Calculated properties

[PBEsol] trigonal Ca2CoO2Se2Zn (P3m1) (remark: not the ground state): heat of formation = -1.6 eV per atom
[GW (G0W0@HSE06)] SrMg2TeO6 (R-3): theoretical E_g^dir = 6.675 eV
[B3LYP+SOC] trigonal Al2Ba3MoO9 (P-3m1), at a pressure of 4 GPa (remark: without LO-TO splitting): highest phonon wavenumber at q = 0 (without LO–TO splitting) = 758 cm^-1
[r²SCAN] cubic AgAuScY (F-43m): volume = 22 Å³/atom